DFT results

Compound	Symmetry	System	experiment	Functional	net spin moment [μ_B/atom]
AlFe₄Gd	P6/mmm	-	-	PBE+U	0.0
Cr₂LaO₆Y	R3	under an applied pressure of 7.5 GPa	-	PBE0	0.0
nickel metaphosphate	P-1	-	-	PBEsol	0.2
rutile-type nickel fluoride	-	under biaxial strain of +0.8% in the (001) plane	-	PBEsol	0.0
O₄TiV	Cmmm	using the HfVO₄ cell parameters	-	BLYP	0.2
Ca₂NbO₆Ru	I4/m	using the Sr₂RuNbO₆ cell parameters	-	r2SCAN	0.1
titanium tribromide	-	2D form, uniaxial strain of +0.75% parallel to the shortest primitive vector	-	PBEsol	0.2
CoPd	Pm	-	CoPd (phase not stated): saturation moment per atom 1.16 μB	PBE	1.1